DFT results

## surface reaction (CH3)3CNH2(ads) + O(ads) → CH3C(CH2)(CH3)NH2(ads) + OH(ads) on Mo(110)
rev-vdW-DF2 results
remark: this method missed its lab check
barrier height from the separately adsorbed reactants: 1.45 eV

## formation of Ru(CH3C(O)CHC(CH2)O)(acac)* and OH* from Ru(acac)2* and O* on Ru(10-15), acac: acetylacetonate
r2SCAN+rVV10//rev-vdW-DF2 results
remark: the same calculation in rev-vdW-DF2 missed its lab check; the barrier may be too low, as DFT didn't follow the whole path
barrier height from the separately adsorbed reactants: 1.64 eV

## the reaction Rh(CH2CHCH2)3* + O* → Rh(CH2CHCH2)2(CH2CHCH)* + OH* on Rh(111)
rev-vdW-DF2 results
remark: this method missed its lab check; a lower path, on which other bonds change too, may exist
barrier height from the separately adsorbed reactants: 0.78 eV